Crystal; Case; Theory; Smallest bonded Ru–H distance [Å]; Maximum bond distance r_max(Ru–H) [Å]; Smallest bonded Ru–Ru distance [Å]; Largest bonded Ru–Ru distance [Å]; d(Ru–P_ads) [Å]
Ru(0001) fully covered with fcc-site H; "surface Ru atom (bonded to 3 H and 9 Ru, and to P of the adsorbate; 0.3 Å above the adsorbate-free surface's top heavy atom) beside intact adsorbed PH3, coverage 0.99 × 10¹⁴ cm⁻²"; r²SCAN+rVV10; 1.83; 1.84; 2.74; 2.86; 2.29